Computed values

Formula	Symmetry	System	Method	Frequency below which heat is carried (50%) [cm-1]	Frequency below which heat is carried (90%) [cm-1]
barium yttrium telluride (BaY2Te4)	Pnma	T = 300 K	r2SCAN+rVV10	37	88